Task: estimate the rev-vdW-DF2 result for h-BN (-1.2% biaxial strain in the (0001) plane).
Answer: lattice strain perpendicular to the (0001) planes -0.196 %

Q: What does PBEsol give for Li2PbGeS4 (space group I-4)?
A: The average volume per atom is 23.5 Å³ per atom.

Task: estimate the MACE-MPA-0 (machine-learned potential) result for HfWV₂S₈ (space group P2/m).
Answer: average volume per atom 18.0 Å³ per atom

Task: estimate the PBE result for Na₂Be₃S₄ (space group P-6m2) (+2.4% biaxial strain in the (0001) plane) (remark: doubtful).
Answer: m_h* (harmonic average over directions) 0.802 m_0

Q: What does r²SCAN give for ordered Hf₀.₅Zr₀.₅O₂ (space group P2₁2₁2)?
A: The formation energy is -3.83 eV/atom.

Task: estimate the optB86b-vdW result for PbAl₇ (space group P4/mmm).
Answer: average volume per atom 18.9 Å³ per atom

Task: estimate the PBEsol result for PtAgCu₂ (space group C2/m) (on the lattice of PtNiCu2).
Answer: electronic DOS in a window of about ±0.2 eV centered on the Fermi energy 0.359 states/eV per atom, Fermi-surface average of v_F 7.351 10⁵ m/s, isotropically averaged Drude plasma energy 7.147 eV and product of resistivity and electron mean free path, averaged over directions 7.984 10⁻¹⁶ Ω m²

Task: estimate the PBEsol result for orthorhombic perovskite BaTiO₃ (-0.8% biaxial strain in the (001) plane).
Answer: distance from titanium to the furthest atom in its first coordination sphere 2.158 angstrom and lattice strain perpendicular to the (001) planes 0.426 %

Q: What does PBEsol give for antifluorite Mg2Sn (space group Fm-3m) (on the lattice of Mg2Pb)?
A: The nearest-neighbor distance averaged over all atoms is 2.957 angstrom and the average distance from the Sn site to its 8 nearest neighbors is 2.957 angstrom.

Q: What does WC give for HfZrCSe (space group R3m) (+2.4% biaxial strain in the (0001) plane)?
A: The E(ε) − E(0) is 17.88 meV/atom and the avg. in-plane stress (+ = tension) is 7.189 GPa.

Task: estimate the SevenNet-l3i5 (machine-learned potential) result for CdZn₂Te₃ (space group P3m1).
Answer: average volume per atom 31.8 Å³ per atom

Q: What does PBEsol give for a 2D form of ordered NiSe₀.₅Te₀.₅?
A: The electronic DOS in a window of about ±0.2 eV centered on the Fermi energy is 0.914 states/eV per atom.

Q: What does r²SCAN give for Ru2NbVN4 (space group Cm) (-1.2% biaxial strain in the (001) plane)?
A: The calculated E_g is 0.00 eV.

Q: What does MACE-MPA-0 (machine-learned potential) give for ordered Mg₀.₅Zn₀.₅S (space group Cm) (+1.2% biaxial strain in the (001) plane)?
A: The average volume per atom is 22.0 Å³ per atom.

Q: What does AM05 give for SnSF₂ (space group P4/mmm)?
A: The B_0 is 50 GPa.

Task: estimate the PET-MAD-S 1.6 (machine-learned potential) result for ordered Sn₀.₁₂₅Si₀.₈₇₅ (space group P3m1) (-1% biaxial strain in the (0001) plane).
Answer: E(ε) − E(0) 2.374 meV/atom and avg. in-plane stress (+ = tension) -1.805 GPa